DFT results

r²SCAN gives a Zn atom (bonded to 4 O at 1.92 to 2.15 Å) in non-crystalline InGaZnO4 formed by cooling at 270 kelvin per picosecond (pristine, quenched model 1) (remark: such values missed their lab check; a learned potential made the glass) a ⁶⁷Zn quadrupolar coupling constant C_Q of 27.4 MHz and an EFG asymmetry parameter η of 0.62.

ωB97X-D3(BJ) predicts that gaseous SiOI⁺ (singlet, cation of: iodooxosilicon) has a harmonic vibrational wavenumber (mode 1 of 4, in increasing order) of 188 1/cm, a harmonic vibrational wavenumber (mode 2 of 4, in increasing order) of 189 1/cm, a harmonic vibrational wavenumber (mode 3 of 4, in increasing order) of 389 1/cm and a harmonic vibrational wavenumber (mode 4 of 4, in increasing order) of 1360 1/cm.

HSE06-D3(BJ)//r²SCAN+rVV10 predicts that the reaction O-H* + Hf(MeCp)2Me2 → O-Hf(MeCp)2Me* + CH4 (Hf(MeCp)2Me2 = dimethylbis(methylcyclopentadienyl)hafnium) at a full inhibitor layer of acetic acid (bound by AcOH + OH* → C2H3O2* + H2O; 3.4 per nm²), less one molecule per cell, on a-SiO2 (4.1 OH/nm²) (1.45 nm² supercell) (remark: not checked against measurements; one patch of a glass that a learned potential made; the separated products may be too high; the slab has a lower form) has an overall energy change of reaction from isolated reactants to isolated products of -2.18 eV.

rev-vdW-DF2 predicts that a pair of identically oriented InSe monolayers undergoing interlayer slip from AbbA BccB to AbbA CaaC stacking (1 GPa pressure applied perpendicular to the layers, first letter is the lowest site, anion sites in capitals) (remark: not checked against measurements; sensitive to the choice of valence shells) has a shear domain wall energy γDW from the Frenkel-Kontorova model of 0.799 eV/nm, a tensile domain wall energy (Frenkel-Kontorova model) of 1.320 eV/nm and a width of a tensile stacking boundary according to the Frenkel-Kontorova model of 4.40 nm.

PBEsol gives the band of the Si-N stretch of NH2 bonded to Si (mixed with the motion of the slab's own bonds; 3 modes per cell) at the reacting site before the step N-H* + MoO2Cl2 → N-MoO2Cl* + HCl on Si(100)-(2×1), with one NH2 and one H on each dimer, and every NH2 on the same side of the row (1.2 nm² cell) (remark: not checked against measurements; rough, from few k-points) an absolute IR intensity A per cell (E ∥ surface, both directions summed) of 100 km/mol.

r²SCAN+rVV10 gives the band of the rock of NH2 bonded to Al (mixed with the Al-N stretch of NH2 bonded to Al; 6 modes per cell) at the reacting site before the step N-H* + MoO2Cl2 → N-MoO2Cl* + HCl on AlN(10-10) with all Al on-top sites singly occupied by NH2 and all N on-top sites by H (cell area 0.9 nm²) a lowest harmonic frequency in the band of 725 1/cm, a maximum harmonic wavenumber among the band's modes of 754 1/cm, a harmonic vibrational frequency for an electric field normal to the surface of 736 1/cm and an IR frequency in the harmonic approximation, with the E-field along the surface of 730 1/cm.

HISS gives oxygen vacancy with 2 incorporated hydrogen atoms near the interface of amorphous Al2O3 on amorphous In3GaZn2O8 (0.4 Å deep in a-Al2O3, measured from interface 2) (remark: one site in one model; a nearby site is lower; a lower state of another sort isn't counted; includes a wider rearrangement of the stack; a lower structure may be missing; the passivant doesn't stay bonded at the defect; the defect moves or rebonds away from this site; its depth differs with its charge; not checked against measurements) a ΔE of the passivation reaction with H2 molecules as reference, EF = midgap of a-In3GaZn2O8 (ΔE < 0 exothermic) of -2.18 eV.

r²SCAN+rVV10 predicts that wurtzite-type GaN with boron substituted on 4.17% of the cation sites ((0001) film, -1% biaxial strain, one Ga46B2N48 SQS) has an ECN of Ga of 4.0, an average bond length lav of Ga of 1.931 angstrom, an ECN of B of 4.0, an average bond length lav of B of 1.647 angstrom, an ECN of N of 3.8 and an average bond length lav of N of 1.906 angstrom.

r²SCAN-D4//PBE0-D3(BJ) predicts that the gas-phase reaction Y(NiPr2)3 → YH(NiPr2)2 + iPrN=CMe2 (remark: not checked against measurements; the saddle lies below the separated products) has a HTS − H_reactants at 298 K, single step of 85.9 kJ mol⁻¹.

ωB97M-V/SMD//B3LYP-D4 gives the second TS on the Si-N cleavage pathway for the reaction between H2F3⁻ and the silicon nitride model cluster Si(NHSiH3)3-NH2 (solvent: water) (3 further explicit waters, etchant at 1 mol/L, associative path; at this point: Si-N breaks and H transfer) a Wiberg bond index (WBI) for the Si-N bond to the departing group of 0.13, an intrinsic atomic orbital (IAO) charge on the Si center of 1.80 e and an IAO atomic charge on the departing N atom of -0.84 e.

r²SCAN predicts that an In atom (bonded to 5 O; 2.72 Å from the defect) at interstitial H (charge -1; as a hydroxyl; nearest metals In at 2.5 Å, Zn at 2.6 Å, In at 2.7 Å, In at 2.7 Å and In at 3.0 Å) in amorphous In-Ga-Zn oxide (In:Ga:Zn = 4:1:1) (remark: such values missed their lab check, which had only other elements; a learned potential made the glass; it may ionize in a larger cell; metals trap two of the electrons, and in HSE06 such forms are almost never as stable as charge +1) has a C_Q (e²qQ/h) of ¹¹⁵In of -336 MHz and an EFG asymmetry parameter η of 0.54.

LAK with a full core hole on r²SCAN geometries gives an O atom (neighbours Ga at 1.93 Å (which has 5 O), In at 2.02 Å (5 O), In at 2.13 Å (6 O)) in amorphous In-Ga oxide (In:Ga = 1:1) (defect-free, quenched sample 3, 1 eV broadening, energy scale calibrated to ZnO's measured peak) (remark: not checked against measurements; a learned potential made the glass) an O K-edge absorption intensity at the top of peak 1 of 4 (as a cross section) of 0.94 Mb, an absolute height of the 2nd of 4 peaks in the oxygen K-edge absorption spectrum of 0.73 Mb, a σ_peak (O K-edge XAS, peak 3 of 4) of 0.68 Mb and an O K-edge NEXAFS peak height (absolute cross section, 4th of 4 peaks) of 0.47 Mb.

CCSD(T) with measured sublimation enthalpies predicts that the reaction Rh(CH2CHCH2)3(g) + 18 HCOOH(g) → Rh(s) + 27 CO(g) + 33/2 H2(g) + 9 H2O(g) has a reaction enthalpy ΔH at T = 298 K of 13.75 eV.

RPBE on rescaled rev-vdW-DF2 geometries gives one Cl atom filling a monovacancy 3.8 Å beneath the Ir(100) surface (remark: the same calculation in rev-vdW-DF2 missed its lab check on pure metals; the real surface reconstructs, unlike this one) a ΔE for host + HCl(g) → host with Cl replacing one Ir + ½ H2(g) + Ir(s) of 5.46 eV.

DD-PBE0 predicts that Cl on O's site in amorphous In-Ga-Zn oxide (In:Ga:Zn = 1:3:2) (at an O site originally bonded to Ga at 1.84 Å, Ga at 1.85 Å, Zn at 1.99 Å) (remark: a learned potential made the glass; not checked against measurements; one site in one model; includes a lasting rearrangement of the glass) has a charge-state transition level (1+/1-) under the CBM of 0.34 eV.

PBEsol ΔSCF on r²SCAN+rVV10 geometries gives a C atom (in C8H8O2Ru; bonded to H, 2 C and Ru; one of 4 alike) of the adsorbed product of the step Ru(chd)(CO)3 → Ru(chd)(CO)2* + CO (chd = 1,3-cyclohexadiene) on (-111)-oriented monoclinic HfO2 after surface hydroxylation (2.3 × 10¹⁴ terminal and 2.3 × 10¹⁴ bridging OH groups/cm²) (coverage 0.76 × 10¹⁴ cm⁻²) (remark: not checked against measurements; the product may have lower forms) a core-level C 1s binding-energy shift (relative to C bonded to H, 2 C and Ru in gaseous Ru(chd)(CO)3, 1.43, 1.51 and 2.22 Å from its heavy neighbours) of -0.86 eV.

B2GP-PLYP-D3(BJ)//ωB97X-D3(BJ) predicts that the gas-phase dissociative electron attachment e⁻ + ZrCp2Me2 → ZrCpMe2⁻ + Cp (remark: not checked against measurements; a ground state's spin is unsure) has an Eth (thermochemical, 0 K) of 4.17 eV.

HISS gives the H_i-O_i associate in beta-Si3N4 (M_tot = 1 μ_B at q = -2, M_tot = 0 μ_B at q = -3, metastable state at q = -3) (remark: one charge is never the lowest (negative U); the pair isn't bound at some charges) a mass-weighted structural difference ΔQ = (Σ mi ΔR_i²)^½ between charge states -2 and -3 of 2.62 amu^½ Å and a largest single-atom relaxation between charge states -2 and -3 of 0.25 angstrom.

HSE06 predicts that Mg_Ga in alpha-Ga2O3 (charge state -1) has a d(Mg–O) for the 3 closest O atoms of 2.00 angstrom, a stretching force constant between magnesium and each of its 3 nearest oxygen atoms of 4.6 eV/Å², a Mg–O distance (4th to 6th nearest O atoms) of 2.12 angstrom and a k_stretch(Mg–O) for the 4th–6th nearest O of 1.2 eV/Å².

a collision-limit estimate on r²SCAN-D4//PBE0-D3(BJ) gives the gas-phase reaction Ag(MeCp) → Ag + MeCp (remark: not checked against measurements) a log10 of the upper-bound first-order rate constant (s⁻¹) in the high-pressure limit at 200 °C of 1.2, a log10 of the upper-bound first-order rate constant (s⁻¹) in the high-pressure limit at 300 °C of 3.8 and a log10 of the upper-bound first-order rate constant (s⁻¹) in the high-pressure limit at 400 °C of 5.7.

r²SCAN-D4//rev-vdW-DF2 gives solid Zr(C6H8B)(C7H7) (C6H8B has SMILES CB1C=C[CH-]C=C1, C7H7 has SMILES C1=CC=C[CH-]C=C1) (molecular solid, Pbca (No. 61), 8 formula units per unit cell) (remark: the same calculation in rev-vdW-DF2 missed its lab check on differences between like compounds) an energy of sublimation in the static-lattice approximation of 102.0 kJ mol⁻¹, a latent heat of sublimation at 298 K, estimated by subtracting 2RT from the static energy of 97.0 kJ mol⁻¹ and a DFT-D4 dispersion term in the electronic sublimation energy of 59.7 kJ mol⁻¹.

HSE06 (partly with r²SCAN force constants) + T-matrix and Boltzmann transport gives Zn on Ga's site in zinc-blende GaAs [F-43m] (charge -1, no free-carrier scattering, 1e20 defects/cm³) (remark: the same calculation in r2SCAN missed its lab check on dopants that give free carriers; the change in the bonds probably reaches beyond the atoms calculated) an average phonon-defect scattering rate at 0.5 THz due to the mass difference only of 4.1e-05 ns⁻¹, an average phonon-defect scattering rate at 1 THz due to the mass difference only of 0.00079 ns⁻¹, an average phonon-defect scattering rate at 1.5 THz due to the mass difference only of 0.0060 ns⁻¹, an average phonon-defect scattering rate at 2 THz due to the mass difference only of 0.048 ns⁻¹, an average phonon-defect scattering rate at 3 THz due to the mass difference only of 0.19 ns⁻¹ and an average phonon-defect scattering rate at 4 THz due to the mass difference only of 0.028 ns⁻¹.

PBEsol (partly with r²SCAN force constants) + T-matrix and Boltzmann transport gives C on Al's site in zinc-blende AlAs [F-43m] (charge +1, no free-carrier scattering, 1e20 defects/cm³) (remark: the same calculation in r2SCAN missed its lab check on dopants that give free carriers; the defect's scattering is probably a little low) a phonon thermal conductivity at 200 K of 57.9 W/(m K), a phonon thermal conductivity at 400 K of 30.1 W/(m K) and a phonon thermal conductivity at 600 K of 20.4 W/(m K).

HSE06 predicts that Nb_Mo in 3R-MoS2 (Δμi = 0 for all elements, relative to the elemental phases) (remark: a hybrid suits this metal reservoir poorly; not checked against measurements) has a formation energy with the Fermi level at midgap of -1.37 eV, a stable charge state q at midgap EF of -1 e and a formation energy at the VBM for charge state -1 of -0.70 eV.